Computed values

According to optB88-vdW//rev-vdW-DF2, the reaction CH3CH2I* → CH3CHI* + H* on Ir(111) precovered with 4.8 I per nm² (1.03 nm² cell) (remark: the same calculation in rev-vdW-DF2 missed its lab check on clean surfaces' barriers) has an activation barrier from the adsorbed reactant of 1.07 eV, an energy of the transition state relative to the gas-phase reactant of 0.38 eV and an energy of the transition state less that on the clean surface, both relative to the gas of 0.68 eV.